DFT results

1. Co2Ni5Pd (space group R3m, rhombohedral), (11-20) facet, film thickness 3.8 Å: DFT (PBEsol) electron work function 4.6 eV
2. Ce2S3, (001) film, about 8 Å thick: DFT (PBEsol) electron work function 3.7 eV
3. Zn2Al3 (space group P-3m1), (10-10) surface, 9.7 Å film: DFT (PBEsol) electron work function 4.1 eV
4. MoRuV (space group P4/nmm, tetragonal), (100) facet, film thickness 7.5 Å: BEEF-vdW electron work function 4.1 eV
5. TaRuCo2 (space group I4/mmm), (100) surface, 9.2 Å film: v2-sregTM electron work function 4.6 eV
6. AgAl2SiSr (space group Imm2, orthorhombic), (010) facet, film thickness 8.8 Å: HSE06 hybrid DFT electron work function 3.7 eV
7. GaIrLaY (space group Amm2, orthorhombic), (010) facet, film thickness 10.4 Å: HSE06 hybrid DFT electron work function 2.9 eV
8. AuPt2Te3 (space group P-3m1, trigonal), (0001) facet, film thickness 15.3 Å: HSE06 hybrid DFT electron work function 5.0 eV
9. Au8Ir (space group I4/mmm, tetragonal), (110) facet, film thickness 6.1 Å: r²SCAN+SOC electron work function 5.1 eV
10. Au2Ag3, (100) film, about 10 Å thick: HSEsol electron work function 4.8 eV
11. Heusler Au2InY (space group Fm-3m, cubic), (110) facet, film thickness 7.3 Å: DFT (PBEsol) electron work function 3.9 eV
12. Ag3Ca4Rh (space group R-3m, rhombohedral), (10-10) facet, film thickness 7.3 Å: HSEsol electron work function 2.9 eV
13. C3Nb2Ta (space group P4/nmm, tetragonal), (100) facet, film thickness 4.7 Å: SG4 electron work function 4.0 eV
14. Cu3IrRh3 (space group P63/m, hexagonal), (0001) facet, film thickness 10.8 Å: DFT (PBEsol) electron work function 5.3 eV
15. La2AsTe (space group P4/mmm), (110) surface, 12.5 Å film: AM05 electron work function 2.7 eV
16. ordered Zr0.5Ti0.5PtSi (space group R3m, rhombohedral), (11-20) facet, film thickness 6.3 Å: DFT (PBEsol) electron work function 4.1 eV
17. Al3Ni2Ru3Ti2 (space group P4mm, tetragonal), (110) facet, film thickness 6.4 Å: r²SCAN+rVV10 electron work function 4.8 eV
18. Fe2Ni5Pt2, (100)-oriented film, ~12 Å thick, indexed on the ordered crystal's axes, outermost Ni replaced by Pd: HSE06 hybrid DFT electron work function 4.8 eV
19. GeIrMg (space group P4/nmm, tetragonal), (100) facet, film thickness 12.2 Å: r²SCAN+rVV10 electron work function 4.4 eV
20. BiInMg2 (space group Pmmn, orthorhombic), (100) facet, film thickness 10.6 Å: DFT (PBEsol) (remark: doubtful: the cells may differ in a second way, such as a distortion that only some of them made, so their differences needn't come from the stated change) electron work function 3.7 eV
21. CaLa4Zn5 (space group P4/mmm), (110) surface, 10.4 Å film: vdW-DF2 electron work function 3.3 eV
22. Ag2CuMg (space group I-4m2, tetragonal), (100) facet, film thickness 3.9 Å: v2-sregTM (remark: doubtful) electron work function 4.0 eV
23. BPTa2 (space group P63/mmc, hexagonal), (11-20) facet, film thickness 8.3 Å: r²SCAN+SOC electron work function 4.3 eV
24. V3W (space group Fm-3m, cubic), (110) facet, film thickness 8.5 Å: DFT (PBEsol) electron work function 4.8 eV
25. D1a Cu4Ti, (100) facet, film thickness 11.6 Å: DFT (PBEsol) electron work function 4.6 eV
26. AlAu2MgZn (space group P3m1, trigonal), (11-20) facet, film thickness 8.9 Å: DFT (PBEsol) electron work function 4.4 eV
27. CoCr2Te4 (space group C2/m), (001) surface, 11.6 Å film: DFT-LDA electron work function 4.8 eV
28. Co2PtSi2 (space group P4/mbm), (100) surface, 9.9 Å film: HSE06 hybrid DFT (remark: doubtful) electron work function 4.9 eV
29. BaRh4Sn6 (space group I-42m), (001) surface, 9.6 Å film: optB88-vdW electron work function 4.4 eV
30. Hf2N4Sc3 (space group C2/m, monoclinic), (001) facet, film thickness 6.7 Å: HSE06 hybrid DFT electron work function 3.7 eV
31. Sc2PtPd, (110) film, about 9 Å thick: mBEEF electron work function 3.7 eV
32. MgNi2Sc3 (space group P4/mmm, tetragonal), (101) facet, film thickness 9.1 Å: HSE06 hybrid DFT electron work function 3.6 eV